Simulation summary

We ran HSE06 on the (100) facet of RhPt2Zn (space group I4/mmm) (7.7 Å thick film) and found that its computed band gap is 0.00 eV.
We ran PBEsol on the (001) facet of Ag2In (space group Cmcm) (12.0 Å thick film) and found that its computed band gap is 0.00 eV.
We ran PBEsol+DMFT on the (10-10) surface of MnCoGe (space group P63/mmc) (3.5 Å film) and found that its computed band gap is 0.00 eV.
When the (100) facet of AgInBi (space group Immm) (4.2 Å thick film) is calculated with HSE06, the computed band gap is 0.00 eV.